DFT results

4H-Ge (P63/mmc) was studied in GGA-PBEsol (remark: doubtful), where its ΔE (vs. P43212 phase) equals -94.53 meV/atom.